We ran GAM on CsCuBr$_{2}$I (I4/mmm) and found that its heat of formation is -0.90 eV atom⁻¹.

We ran DFT-HSE06 on TaNi (Pmma) and found that its heat of formation is -0.08 eV atom⁻¹.

When C26H16Te2 (P2/c) is calculated with rVV10 (remark: without LO-TO splitting), the top zone-centre optical mode is 3110 cm⁻¹.

We ran rev-vdW-DF2 on MgHf$_{2}$C (R3m) (remark: doubtful: it includes the strain energy of another functional's geometry) and found that its heat of formation is -0.51 eV atom⁻¹.